Calculated properties

Cu2O(100) with 5.6 bridging OH/nm² (model of native copper oxide), reaction Ru(tmm)(CO)3 → Ru(tmm)(CO)2* + CO (Ru(tmm)(CO)3 = tricarbonyl(trimethylenemethane)ruthenium) at a full inhibitor layer of (dimethylamino)trimethylsilane (bound by SiMe3(NMe2) + H* → SiC3H9* + C2H7N; 2.8 per nm²), less one molecule per cell,, 1.43 nm² supercell
functional: r2SCAN+rVV10
remark: not checked against measurements
energy of the transition state with respect to the separated reactants: 0.93 eV
barrier height measured from the adsorbed state: 1.69 eV
transition-state energy difference between the inhibited and uninhibited surfaces (inhibited − uninhibited, each at its best site): 0.46 eV
reaction energy from the separated reactants to the adsorbed products: 0.62 eV
E(separated products) − E(separated reactants): 0.88 eV